Calculated properties

Hf3As2S3 (P-62m), on the lattice of Hf3P2S3 by DFT-PBE -> average DOS within approximately ±0.2 eV of the Fermi level 0.147 states/eV per atom